First-principles data

cubic Zr2CuS4 (space group Fd-3m), element: Cu / PBEsol, harmonic / lowest zone-centre optic phonon wavenumber calculated with PBEsol (negative when imaginary): 88 cm⁻¹ / GGA-PBEsol frequency of the top Gamma-point phonon excluding the LO shift: 386 cm⁻¹ / min ω_ph(q) over cell-doubling q (PBEsol, < 0 if imaginary): 55 cm⁻¹ / most negative imaginary-mode wavenumber calculated with the PBEsol functional (0 if none): 0 cm⁻¹ / ω_max (PBEsol phonons): 391 cm⁻¹ / average phonon frequency (PBEsol): 213 cm⁻¹